Simulation summary

We ran LAK on r2SCAN geometries on an H atom (neighbours Zn at 2.08 Å (which has 3 O); nearest O at 2.37 and 2.62 Å; H at 0.764 Å) at an O vacancy holding two H (charge +1; as H2; the missing O was bonded to 2 Ga and 2 Zn; nearest metals Ga at 1.9 Å, Zn at 2.4 Å, Zn at 3.0 Å, Zn at 3.0 Å and Ga at 3.1 Å) in a-Ga-Zn-O (cation ratio Ga:Zn = 1:1) (remark: a learned potential made the glass; this form is never the stable one in HSE06) and found that its net s spin on the atom (in its PAW sphere) is 0.014 electrons.